Simulation summary

With DFT (r2SCAN), we obtain for the point defect S_i in cubic molybdenum silicide Mo3Si [Pm-3n] (preferred site, S with 1 Si and 4 Mo as neighbors, host Si displaced from regular lattice positions) a q_Bader(S) of -1.45 e and a S Bader volume of 14.4 Å3. Calculations on an S atom (bonded to 2 H, and to Hf of the surface; donating an H bond to O) of intact adsorbed H2S on aminated monoclinic HfO2(001), with 3.8 bridging NH2 and 3.8 bridging OH per nm² (coverage 0.95 per nm²) with r2SCAN on r2SCAN+rVV10 geometries (remark: the surface is metastable, as it has a lower form) yield a ground-state partial charge on S from Bader analysis of -0.11 e, a q_Bader(S) with the core hole (hole charge included) of -0.11 e and a change in adsorbate Bader electron population from the ground state to the core-hole state (overestimates electron transfer) of 0.22. With DFT (r2SCAN), we obtain for the H_i-Re_Mo complex in 2H-MoS2 (2H, expt. lattice, 0 charge state) a mean Bader charge on 2 S atoms at 4.1 Å from the defect centre of -0.56 e, a net atomic charge from Bader analysis for one Mo atom 4.7 Å from the center of the defect of 1.25 e and a net atomic charge from Bader analysis for one S atom 5.2 Å from the center of the defect of -0.63 e. Calculations on interstitial S in Pt [Fm-3m] (another low site, S next to 6 Pt, 1.97 Å from the nearest ideal Pt site) with DFT (r2SCAN) (remark: run without spin, though r2SCAN would give the crystal moments) yield a q_Bader(S) of 0.07 e and a S Bader volume of 9.5 Å3.